Simulation summary

At the r²SCAN with half a core hole level, an O atom (neighbours Ga at 1.82 Å (which has 4 O), In at 2.02 Å (6 O), Zn at 2.06 Å (5 O)) in a-InGaZnO<sub>4</sub> (cooling rate 270 K/ps) (defect-free quenched configuration #3, spectral broadening 1 eV, measured ZnO peak used as the energy calibration standard) (remark: such values missed their lab check; a learned potential made the glass) shows an E<sub>onset</sub> (O K-edge, σ = 0.25 Mb) of 531.85 eV, an absorption-weighted mean photon energy ⟨E⟩ at the O K edge from 528 to 548 eV of 538.83 eV, an energy of the 1st of 4 peaks in the oxygen K-edge X-ray absorption spectrum of 533.4 eV, an O K-edge XAS peak position (peak 2 of 4) of 535.1 eV, an O K-edge XANES peak position (peak 3 of 4) of 541.5 eV and a 4th peak energy in O K-XANES (of 4 peaks) of 545.0 eV.
At the r²SCAN with a full core hole level, an O atom (neighbours Ga at 1.85 Å (which has 4 O), Ga at 1.99 Å (4 O), Zn at 1.99 Å (4 O), In at 2.37 Å (5 O); 2.45 Å from the defect) at an O vacancy (charge 0; the missing O was bonded to 2 In and 1 Ga; nearest metals In at 1.6 Å, Ga at 1.9 Å, In at 2.0 Å, Ga at 3.2 Å and Ga at 3.2 Å) in amorphous In-Ga-Zn oxide (In:Ga:Zn = 1:3:2) (1 eV broadening, energy scale calibrated to ZnO's measured peak) (remark: such values missed their lab check; a learned potential made the glass) shows an E<sub>onset</sub> (O K-edge, σ = 0.25 Mb) of 531.83 eV, an absorption-weighted mean photon energy ⟨E⟩ at the O K edge from 528 to 548 eV of 538.55 eV, an energy of the 1st of 2 peaks in the oxygen K-edge X-ray absorption spectrum of 536.6 eV and an O K-edge XAS peak position (peak 2 of 2) of 545.5 eV.
At the r²SCAN with half a core hole level, an O atom (neighbours In at 2.05 Å (which has 5 O), In at 2.10 Å (6 O), In at 2.12 Å (6 O)) in amorphous oxide with a metal composition of In:Ga:Zn = 5:1:3 (defect-free quenched configuration #3, spectral broadening 1 eV, measured ZnO peak used as the energy calibration standard) (remark: such values missed their lab check; a learned potential made the glass) shows an E<sub>onset</sub> (O K-edge, σ = 0.25 Mb) of 531.12 eV, an absorption-weighted mean photon energy ⟨E⟩ at the O K edge from 528 to 548 eV of 538.50 eV, an energy of the 1st of 3 peaks in the oxygen K-edge X-ray absorption spectrum of 533.2 eV, an O K-edge XAS peak position (peak 2 of 3) of 536.5 eV and an O K-edge XANES peak position (peak 3 of 3) of 539.4 eV.
According to LAK with a full core hole on r²SCAN geometries, an O atom (neighbours Zn at 1.90 Å (which has 3 O), Zn at 1.96 Å (4 O), Zn at 1.97 Å (4 O), Zn at 2.00 Å (4 O); 2.68 Å from the defect) at an O vacancy (charge +2; the missing O was bonded to 1 In and 2 Zn; nearest metals In at 2.1 Å, Zn at 2.3 Å, Zn at 3.0 Å, Ga at 3.3 Å and Zn at 3.4 Å) in amorphous oxide with a metal composition of In:Ga:Zn = 1:3:6 (1 eV broadening, energies calibrated against the measured ZnO peak) (remark: such values missed their lab check; a learned potential made the glass) has an E<sub>onset</sub> (O K-edge, σ = 0.25 Mb) of 532.05 eV, an absorption-weighted mean photon energy ⟨E⟩ at the O K edge from 528 to 548 eV of 538.61 eV, an energy of the 1st of 3 peaks in the oxygen K-edge X-ray absorption spectrum of 534.6 eV, an O K-edge XAS peak position (peak 2 of 3) of 536.4 eV and an O K-edge XANES peak position (peak 3 of 3) of 547.1 eV.
At the r²SCAN with half a core hole level, an O atom (neighbours In at 2.07 Å (which has 6 O), In at 2.07 Å (5 O), In at 2.11 Å (6 O)) in amorphous In-Ga-O with In:Ga = 3:1 (defect-free quenched configuration #4, spectral broadening 1 eV, measured ZnO peak used as the energy calibration standard) (remark: such values missed their lab check; a learned potential made the glass) shows an E<sub>onset</sub> (O K-edge, σ = 0.25 Mb) of 531.45 eV, an absorption-weighted mean photon energy ⟨E⟩ at the O K edge from 528 to 548 eV of 538.40 eV, an energy of the 1st of 2 peaks in the oxygen K-edge X-ray absorption spectrum of 533.8 eV and an O K-edge XAS peak position (peak 2 of 2) of 538.4 eV.
According to LAK with a full core hole on r²SCAN geometries, an O atom (neighbours Zn at 2.00 Å (which has 4 O), In at 2.10 Å (5 O), In at 2.11 Å (6 O), Zn at 2.13 Å (4 O); 2.59 Å from the defect) at an O vacancy (charge 0; the missing O was bonded to 2 In and 2 Zn; nearest metals In at 1.4 Å, Zn at 2.2 Å, Zn at 2.6 Å, Zn at 2.6 Å and In at 2.7 Å) in amorphous oxide with a metal composition of In:Ga:Zn = 5:1:6 (1 eV broadening, energies calibrated against the measured ZnO peak) (remark: such values missed their lab check; a learned potential made the glass) has an E<sub>onset</sub> (O K-edge, σ = 0.25 Mb) of 531.40 eV, an absorption-weighted mean photon energy ⟨E⟩ at the O K edge from 528 to 548 eV of 538.69 eV, an energy of the 1st of 3 peaks in the oxygen K-edge X-ray absorption spectrum of 534.1 eV, an O K-edge XAS peak position (peak 2 of 3) of 539.0 eV and an O K-edge XANES peak position (peak 3 of 3) of 545.9 eV.
At the LAK with a full core hole on r²SCAN geometries level, an O atom (neighbours Ga at 1.81 Å (which has 4 O), Zn at 1.90 Å (5 O), In at 2.23 Å (6 O); 3.4 Å from the defect) at an O vacancy (charge 0; the missing O was bonded to 2 In and 1 Ga; nearest metals In at 1.7 Å, In at 2.3 Å, Ga at 2.4 Å, Ga at 3.1 Å and Zn at 3.5 Å) in amorphous oxide with a metal composition of In:Ga:Zn = 3:1:2 (1 eV broadening, energies calibrated against the measured ZnO peak) (remark: such values missed their lab check; a learned potential made the glass; it may ionize in a larger cell) shows an E<sub>onset</sub> (O K-edge, σ = 0.25 Mb) of 531.83 eV, an absorption-weighted mean photon energy ⟨E⟩ at the O K edge from 528 to 548 eV of 538.81 eV, an energy of the 1st of 3 peaks in the oxygen K-edge X-ray absorption spectrum of 535.1 eV, an O K-edge XAS peak position (peak 2 of 3) of 538.4 eV and an O K-edge XANES peak position (peak 3 of 3) of 546.5 eV.
At the r²SCAN with a full core hole level, an O atom (neighbours Ga at 1.85 Å (which has 4 O), Ga at 1.92 Å (5 O), Zn at 1.99 Å (4 O)) in amorphous oxide with a metal composition of In:Ga:Zn = 2:1:2 (defect-free quenched configuration #3, spectral broadening 1 eV, measured ZnO peak used as the energy calibration standard) (remark: such values missed their lab check; a learned potential made the glass) shows an E<sub>onset</sub> (O K-edge, σ = 0.25 Mb) of 532.25 eV, an absorption-weighted mean photon energy ⟨E⟩ at the O K edge from 528 to 548 eV of 538.82 eV, an energy of the 1st of 4 peaks in the oxygen K-edge X-ray absorption spectrum of 534.6 eV, an O K-edge XAS peak position (peak 2 of 4) of 536.5 eV, an O K-edge XANES peak position (peak 3 of 4) of 540.7 eV and a 4th peak energy in O K-XANES (of 4 peaks) of 545.3 eV.